A (100) slab of LaRh2SbAs [No. 129] (6.6 Å thick film) was studied in LDA, where its work function equals 4.21 eV.
Within r2SCAN, a (110) slab of BaSrPt [No. 216] (5.3 Å thick film) is found to have a work function of 2.39 eV.
A (100) slab of AgCu3 [No. 129] (6.8 Å thick film) was studied in PBEsol, where its work function equals 4.36 eV.
A (010) slab of Mg2PdAu6 [No. 12] (7.9 Å thick film) was studied in vdW-DF3-opt1, where its work function equals 4.69 eV.
A (100) slab of TbNi2B2C [No. 139] (5.2 Å thick film) was studied in PBEsol, where its work function equals 4.08 eV.
Within BEEF-vdW, a (0001) slab of Cu6Al [No. 166] (14.3 Å thick film) (remark: doubtful) is found to have a work function of 4.97 eV.
Within r2SCAN+rVV10, the (110) surface of RhNiCuZn [F-43m] (8.2 Å film) is found to have a work function of 4.87 eV.
Within HSE06, a (010) slab of PdNiTe [No. 62] (7.5 Å thick film) is found to have a work function of 4.94 eV.
Within r2SCAN+D3(BJ), the (11-20) surface of AgAuCuSn [P3m1] (8.4 Å film) is found to have a work function of 4.52 eV.
Within vdW-DF-cx+SOC, a (100) slab of CaCo2Sn2 [No. 139] (4.2 Å thick film) is found to have a work function of 4.08 eV.
A (110) slab of VIrCuGa [No. 216] (14.7 Å thick film) was studied in PBEsol, where its work function equals 4.82 eV.
The (11-20) surface of InSn2Te3 [P-3m1] (6.6 Å film) was studied in MS1, where its work function equals 4.40 eV.